Computed values

crystal, symmetry, method, remark, formation energy [eV atom⁻¹], measured
L12 Pt3Zr, "Pm-3m, No. 221", HSE06, doubtful: it includes the strain energy of another functional's geometry, -1.2, Pt3Zr (P63/mmc): formation enthalpy -552 kJ/mol (298 K)
AlHfO6Sr2, "Fm-3m, No. 225", SCAN, -, -3.4, -